Simulation summary

thermal-mode ALD Mo on Mo(110) (precursor: MoO2Cl2, co-reactant: HCOOH), doses: 10 Pa for 2 s then 100 Pa for 10 s, with 5 s purges
functional: a mean-field microkinetic model on rev-vdW-DF2 (worse than guessing on published processes)
remark: this model missed its lab check; saturation is unsure, as dense layers rebuild the surface; no growth of Mo, with solid MoO2 favoured; that may be false, as this functional puts deposition too far uphill
net Mo growth per cycle at 200 °C: 0.00 atoms/nm²
net Mo growth per cycle at 300 °C: 0.00 atoms/nm²
net Mo growth per cycle at 400 °C: 0.00 atoms/nm²

thermal ALD of MoSi2 on Si-terminated hexagonal MoSi2(10-11) from MoCl5, then SiH4, then H2, doses: 10 Pa for 2 s then 100 Pa for 10 s then 100 Pa for 10 s, with 5 s purges
functional: a mean-field microkinetic model on rev-vdW-DF2 (worse than guessing on published processes)
remark: this model missed its lab check; some by-products' volatility is assumed; saturation is unsure, as dense layers rebuild the surface; no growth of MoSi2; that may be false, as this functional puts deposition too far uphill; the amount may depend on the film's assumed reach
net Mo growth per cycle at 100 °C: 0.00 atoms/nm²
net Si growth per cycle at 100 °C: 0.00 atoms/nm²
net Mo growth per cycle at 200 °C: 0.00 atoms/nm²
net Si growth per cycle at 200 °C: 0.00 atoms/nm²
net Mo growth per cycle at 300 °C: -0.068 atoms/nm²
net Si growth per cycle at 300 °C: -0.14 atoms/nm²

MoO2Cl2/SiCl4/H2 thermal ALD of Mo3Si (dosed in that order) on Si-terminated Mo3Si(110), doses: 10 Pa for 2 s then 100 Pa for 10 s then 100 Pa for 10 s, with 5 s purges
functional: a mean-field microkinetic model on r2SCAN+rVV10//rev-vdW-DF2 (worse than guessing on published processes)
remark: this model missed its lab check; saturation is unsure, as dense layers rebuild the surface; no growth of Mo3Si, with solid SiO2 favoured; that may be false, as this functional puts deposition too far uphill
net Mo growth per cycle at 100 °C: 0.00 atoms/nm²
net Si growth per cycle at 100 °C: 0.00 atoms/nm²